DFT results

Task: estimate the rev-vdW-DF2//r²SCAN+rVV10 result for the etch step (*O)2SiF(OH) + HF(g) + NH3(g) → (*O)2SiF2 + H2O(g) + NH3(g) (HF replacing OH, with NH3 as the proton's relay) on α-quartz SiO₂(0001) with a silanol number of 9.7 OH/nm² (all geminal) (1.44 nm² cell) (remark: r2SCAN+rVV10 missed its lab check on barriers; a higher saddle may lie on the way; the saddle covers only a later part of the step; the saddle covers only part of the step; the saddle may be that of another motion).
Answer: activation barrier in the backward direction from an intermediate 0.33 eV

Task: estimate the r²SCAN+rVV10 result for the etch step (*Ge)2(*GeCl)SiCl + Cl(g) → (*Ge)2SiCl2 + *GeCl• (Cl• breaking the Si-Ge dimer bond, from the Si side; Ge in place of three of the site's Si neighbours) on Si(100)-(2×1), with one Cl on each dimer atom (1.18 nm² cell) (remark: this method missed its lab check on barriers; its electronic state is in doubt; other bonds change too; semilocal DFT tends to lower or remove radicals' barriers; the etchant has already bound at the start; the saddle covers only part of the step; the saddle may be that of another motion).
Answer: reverse activation energy 0.66 eV